Calculated properties

[DD-r2SCAN] monoclinic HfO2, sulfur atom occupying an oxygen lattice site, 3-fold Hf-coordinated O site, mean distance 2.08 Å, total magnetic moment 0 μB for q = +6 and 1 μB for q = +5, metastable configuration for q = +6 (remark: it has rearranged away from the named sites; the same atoms are lower as another defect; one charge is never the lowest (negative U); an unsure charge correction; the host also self-traps holes; such values missed their lab check): vertical photoionization energy for hole emission from charge state +6 = 4.21 eV